Simulation summary

We ran PET-OMAD-S (machine-learned potential) on ordered Ga$_{0.4}$Al$_{0.6}$As (space group Cm) and found that its Debye temperature derived from elastic moduli is 339.0 K.